Computed values

Task: estimate the GGA-PBEsol result for the (110) surface of FeCoB in Fmmm (3.5 Å film).
Answer: D(E) averaged from about 0.2 eV below to about 0.2 eV above E_F 0.808 states/eV per atom, DOS spin polarization near E_F -44.77 % and largest local magnetic moment (spin contribution) 2.404 Bohr magnetons

Q: What does HSE06@PBE give for the (100) surface plane of rutile GeO2 (20.1 Å film)?
A: The calculated E_g (direct) is 3.221 eV.
Experiment gives bulk GeO2 (rutile, P42/mnm) a band gap of 4.6 eV.

Task: estimate the GGA-PBE result for the (001) surface plane of KF in No. 225 (10.8 Å film).
Answer: electron affinity 0.8 eV

Q: What does GGA-PBE give for the (110) surface plane of Mn2CdSi in No. 123 (7.7 Å film) (remark: doubtful: it includes the strain energy of another functional's geometry)?
A: The surface formation energy is 1.2 J/m².

Q: What does GGA-PBE give for the (11-20) surface plane of ordered ZrPtGe0.5Si0.5 in No. 160 (4.4 Å film)?
A: The valence band maximum below the vacuum level is 3.9 eV.

Task: estimate the r²SCAN result for a neutral Co antisite on the Pd site in Co3PdSi4 in No. 146 (32-atom cell).
Answer: D(E) averaged from about 0.4 eV below to about 0.4 eV above E_F 0.321 states/eV per atom

Q: What does PET-OMat-S (machine-learned potential) give for Cd substituting for Ga in Ir4In5Ga3 in P-43m (1 in 6)?
A: The substitution energy E_sub is 0.6 eV.

Task: estimate the optB86b-vdW result for the (100) surface plane of FeB-type TiSi in No. 62 (12.9 Å film).
Answer: calculated band-gap energy 0.0 eV
Experiment gives bulk TiSi (Pnma) a band gap of 0 eV (metallic, no gap).

Task: estimate the optB88-vdW result for NbW3SeS3Te4 in No. 6.
Answer: mean atomic volume 24 Å3/atom

Q: What does r²SCAN give for a (111) film of CaCl2 (about 8 Å thick, with I for the outermost Cl)?
A: The electron affinity is 2.7 eV.

Task: estimate the PW91 result for Ge incorporated on the Fe sublattice in R-phase BiFeO3 (1 in 6) (remark: doubtful: the moment doesn't fit the electron count, so bands are partly filled on this k-mesh).
Answer: net spin magnetic moment per cell 4.224 Bohr magnetons and largest local magnetic moment (spin contribution) 3.814 Bohr magnetons

Q: What does GGA-PBEsol give for a (101) film of PdZn (about 9 Å thick, with Au for the outermost Zn)?
A: The calculated band-gap energy is 0.0 eV.

Task: estimate the GGA-PBE result for K2WBr3Cl3 in No. 42.
Answer: formation energy from the elements -1.2 eV per atom

Task: estimate the GGA-PBE result for N substituting for O (site 3 of 6) in MgZn2O3 in P3m1 (16.7% N) (remark: doubtful).
Answer: largest local magnetic moment (spin contribution) 0.593 Bohr magnetons

Q: What does GGA-PBEsol give for ilmenite-type NaBiO3?
A: The formation energy from the elements is -1.2 eV per atom.

Q: What does GGA-PBE give for CuAlSnO4 in No. 74?
A: The largest local magnetic moment (spin contribution) is 0.115 Bohr magnetons.